Simulation summary

When triclinic SrCo2(PO4)2 (P-1) is calculated with r2SCAN+U, the Pugh ratio (K/G) is 2.32, the compressional wave velocity is 5.22 km s⁻¹, the speed of sound (transverse waves) is 2.73 km s⁻¹, the v_m is 3.05 km s⁻¹, the T_D is 380 K and the minimum lattice thermal conductivity is 1.0 W m⁻¹ K⁻¹. We ran r2SCAN+U on triclinic MnBO3 (P-1) and found that its conduction-band density-of-states effective mass is 2.1 m₀, its effective density of states at the conduction band edge at 300 K is 7.6e+19 per cm³, its separation between the lowest conduction band and the next one of the same spin is 0.22 eV, its ΔE from CBM to opposite-spin CBM is 1.69 eV, its hole eff. mass is 1.2 m₀ and its hole DOS effective mass is 1.4 m₀. When CuCr4TiSe8 (F-43m) is calculated with r2SCAN, the 3d orbital population per Cu atom (occupied states) is 9.7, the Cu 3d-band center vs. E_F (occupied states) is -2.21 eV, the 3d orbital population per Cr atom (occupied states) is 4.7, the Cr 3d-band center vs. E_F (occupied states) is -2.68 eV, the 3d orbital population per Ti atom (occupied states) is 2.7 and the Ti 3d-band center vs. E_F (occupied states) is -2.24 eV. When monoclinic Sc2TiP3 (C2/m) is calculated with r2SCAN, the optical reflectivity R at 450 nm is 42 %, the optical reflectivity R at 550 nm is 43 %, the optical reflectivity R at 633 nm is 41 % and the optical reflectivity R at 650 nm is 41 %. When orthorhombic Zr3AsN (Cmcm) is calculated with r2SCAN, the bulk modulus B_0 is 170 GPa. We ran r2SCAN on monoclinic Nb2W3Mo2 (C2/m) and found that its unscreened Drude plasma frequency ħω_p is 6.85 eV, its smallest principal Drude plasma energy ħω_p is 6.50 eV, its lowest plasmon energy is 10.62 eV, its quasi-static Q_LSPR (−ε_1/ε_2) at 633 nm is 0.09, its solar absorptance of an opaque sample is 35 % and its T_lum (film thickness 10 nm) is 18 %. We ran r2SCAN on rhombohedral Li4MnU3Se8 (R-3m) and found that its main component V_zz of the EFG tensor at Mn is 0.21 ×10²¹ V/m², its EFG asymmetry parameter η at the Mn site is 0.00, its magnitude of C_Q(Mn) is 1.64 MHz and its highest NQR transition frequency for Mn is 0.491 MHz. When SrPdAl (Pnma) is calculated with r2SCAN, the width of the hyperbolic region is 0.00 eV and the mean interband ε″ (800–2500 nm) is 36. When MgFe2P2 (I4/mmm) is calculated with r2SCAN, the optical reflectivity R at 450 nm is 38 %, the optical reflectivity R at 550 nm is 44 %, the optical reflectivity R at 633 nm is 46 % and the optical reflectivity R at 650 nm is 48 %. When orthorhombic Ni2Rh2GeSi (Pmc2_1) is calculated with r2SCAN, the real part of the dielectric function at 633 nm is 2.3 and the Im(ε) at 633 nm is 22. When monoclinic CsRb2PuI8 (P2/m) is calculated with r2SCAN+rVV10, the modulus of the Pu atomic spin moment with SO coupling is 4.24 Bohr magnetons. We ran r2SCAN on hexagonal LiNdSn (P6_3mc) and found that its electronic density of states N(E_F) with SO coupling is 0.17 per eV per atom. When monoclinic Y8RuZn2 (C2/m) is calculated with r2SCAN, the magnitude of C_Q(Zn) is 11.9 MHz and the highest NQR transition frequency for Zn is 3.41 MHz. We ran r2SCAN on tetragonal SrScAg2 (P4/mmm) and found that its plasma frequency is 4.51 eV, its root-mean-square Fermi velocity is 4.52 ×10⁵ m/s, its product of resistivity and mean free path is 11.6 ×10⁻¹⁶ Ω m², its lowest plasma frequency ω_p is 3.96 eV, its largest principal plasma frequency is 4.76 eV and its resistivity–mean free path product along the best axis is 10.6 ×10⁻¹⁶ Ω m². When tetragonal LiCdWF8 (I-4) is calculated with r2SCAN+U, the magnetic moment at the W site is 0.50 Bohr magnetons. We ran r2SCAN on LaMn2Ir3 (P6/mmm) and found that its net magnetization is 0.77 T and its spin polarisation at the Fermi level is 15 %.